With LAK on r2SCAN geometries, we obtain for an O atom (bonded to 1 In and 2 Ga; 3.07 Å from the defect) at an O vacancy holding two H (charge 0; as two H on metals; the missing O was bonded to 2 Ga and 1 Zn; nearest metals Ga at 1.7 Å, Ga at 1.9 Å, Zn at 2.0 Å, Zn at 3.8 Å and In at 3.9 Å) in amorphous InGaZnO4 (a-InGaZnO4) (remark: such values missed their lab check; a learned potential made the glass) a ¹⁷O quadrupolar coupling constant C_Q of 5.41 MHz.